rev-vdW-DF2 run on the reaction Ir(CH2CHCHCH2)(Cp)* → Ir(CH2CHCHCH2)* + (Cp)* on Ir(111) precovered with 1.9 (Cp) per nm², 1.61 nm² cell (remark: the layer has a lower arrangement that the search missed; DFT didn't follow the whole path) finished: breaking Ir-C bond distance at the TS = 2.18 Å, ν‡ (magnitude of the imaginary frequency, fixed slab) = 106 1/cm, total net Bader charge of the adsorbed species in the TS geometry = 0.11 e, E_ZPE(TS) − E_ZPE(IS) = -0.09 eV